| compound | space group | case | theory | calculated energy band gap [eV] | observed |
|---|---|---|---|---|---|
| intermetallic VNi3 | P6_3/mmc | - | HISS | 0.00 | - |
| indium aluminum selenide (InAlSe2) | P-1 | (010) facet, 15.1 Å thick film | DFT-LDA | 0.93 | - |
| magnesium zinc sulfide (MgZnS2) | Pnma | (010) facet, 5.5 Å thick film | HSE | 3.07 | - |
| PrNi2In | Pmma | - | HSE | 0.00 | - |
| copper tin phosphide (Cu2SnP2) | P-3m1 | (11-20) facet, 7.6 Å thick film | optPBE-vdW | 0.00 | - |
| V4Cr5 | I4/mmm | (110) surface, 18.3 Å film | HSE | 0.00 | - |
| calcium oxide (CaO2) | Immm | - | HSEsol | 4.11 | - |
| Ta6Ru5Rh | - | (100) film, about 12 Å thick ({110} on the underlying tetragonal axes), with Co for the outermost Ru | r²SCAN | 0.00 | - |
| In8Te2Se3S3 | Cm | 2D sheet, 2-layer stack | HISS | 1.98 | - |
| rubidium gold copper telluride (Rb2AuCuTe2) | - | (100) slab, thickness ≈ 8 Å, indices referred to the ordered cell, Cs substituted for the outermost Rb | HSE | 2.15 | - |
| beryllium zinc sulfide (BeZnS2) | Cm | (11-20) facet, 5.4 Å thick film | DFT-LDA | 2.30 | - |
| zinc molybdenum fluoride (ZnMoF6) | R-3 | (11-20) facet, 13.0 Å thick film | HSE | 1.36 | - |
| MnP-type PdSi | Pnma | - | HSE | 0.00 | band gap = 0 eV (B31, a metal, no gap) |
| hafnium vanadium aluminum carbide (Hf3VAl2C2) | P3m1 | (11-20) facet, 6.3 Å thick film | HSE | 0.00 | - |
| scandium indium nitride (ScIn4N5) | Cm | (010) facet, 7.0 Å thick film | HSE | 1.61 | - |
| intermetallic Ag2Cu5 (001) | I4/mmm | 11.9 Å thick film | GGA-PBEsol | 0.00 | - |